Computed values

DFT (r2SCAN) run on Sc4Sb3 (I-43d), (211) surface finished: surface energy γ = 1.06 J/m^2
DFT (r2SCAN) run on orthorhombic Co₂NbY₂(0 1 1) surface (Immm, no. 71) finished: surface energy γ = 1.41 J/m^2
DFT (r2SCAN) run on alpha-Ta₃P(1 2 0) surface finished: surface energy γ = 2.61 J/m^2
DFT (r2SCAN) run on orthorhombic ReGe₂(2 1 0) surface (Pnma, no. 62) finished: surface energy γ = 0.88 J/m^2
r2SCAN+rVV10 run on tetragonal W₅Si₃(1 1 0) surface finished: surface energy γ = 2.67 J/m^2
DFT (r2SCAN) run on tetragonal InZn₂Zr₂(3 1 0) surface (P4/mbm, no. 127) finished: surface energy γ = 1.53 J/m^2
DFT (r2SCAN) run on trigonal InSbSe(011̄5) surface (P3̄m1, no. 164) finished: surface energy γ = 0.38 J/m^2
DFT (r2SCAN) run on rhombohedral Mo₂TaTi₂(0001) surface (R3̄m, no. 166) finished: surface energy γ = 2.43 J/m^2
DFT (r2SCAN) run on cubic WCsN₂(3 3 1) surface (Fd3̄m, no. 227) finished: surface energy γ = 0.59 J/m^2
DFT (r2SCAN) run on orthorhombic GaNi₂Ge₃(1 1 2) surface (C222₁, no. 20), no spin finished: surface energy γ = 1.13 J/m^2
DFT (r2SCAN) run on tetragonal GaFe₁₅Ge₄(1 1 1) surface (P4/mmm, no. 123) finished: surface energy γ = 2.10 J/m^2
DFT (r2SCAN) run on tetragonal Pd₂Ge(1 1 2) surface (I4/mmm, no. 139) finished: surface energy γ = 1.10 J/m^2
DFT (r2SCAN) run on tetragonal ZnRb₂GeTe₄(1 0 0) surface (I4̄2m, no. 121) finished: surface energy γ = 0.22 J/m^2
DFT (r2SCAN) run on La2Pd5Ge2 (P4/mmm), (113) surface finished: surface energy γ = 1.13 J/m^2
r2SCAN+rVV10 run on triclinic YPSe₄(0 0 1) surface (P1̄, no. 2) finished: surface energy γ = 0.13 J/m^2
r2SCAN+rVV10 run on orthorhombic ZnLiI₃(0 1 0) surface (Cmc2₁, no. 36) finished: surface energy γ = 0.10 J/m^2